Cu (space group Fm$\bar{3}$m, #225), pair of substitutional fluorine (replacing copper) and interstitial hydrogen atoms, 108-atom host supercell by PBEsol on rescaled r2SCAN geometries (remark: not checked against measurements; only an order of magnitude, with no vibrational entropy) -> log₁₀ K$_{eq}$ for the pairing reaction X + Y ⇌ XY at 100 °C (dilute limit, concentrations normalized per host atom) 2.7, log₁₀ K$_{eq}$ for the pairing reaction X + Y ⇌ XY at 400 °C (dilute limit, concentrations normalized per host atom) 1.3
Mo (space group Im$\bar{3}$m, #229), pair of substitutional titanium (replacing molybdenum) and interstitial nitrogen atoms, 108-atom host supercell by RPBE on rescaled r2SCAN geometries (remark: not checked against measurements; the interaction reaches far, so further shells and periodic images may matter; only an order of magnitude, with no vibrational entropy) -> log₁₀ K$_{eq}$ for the pairing reaction X + Y ⇌ XY at 100 °C (dilute limit, concentrations normalized per host atom) 7.2, log₁₀ K$_{eq}$ for the pairing reaction X + Y ⇌ XY at 400 °C (dilute limit, concentrations normalized per host atom) 4.3
Al (space group Fm$\bar{3}$m, #225), pair of substitutional magnesium (replacing aluminum) and interstitial oxygen atoms, 108-atom host supercell by r2SCAN meta-GGA (remark: not checked against measurements; only an order of magnitude, with no vibrational entropy) -> log₁₀ K$_{eq}$ for the pairing reaction X + Y ⇌ XY at 100 °C (dilute limit, concentrations normalized per host atom) 3.6, log₁₀ K$_{eq}$ for the pairing reaction X + Y ⇌ XY at 400 °C (dilute limit, concentrations normalized per host atom) 2.3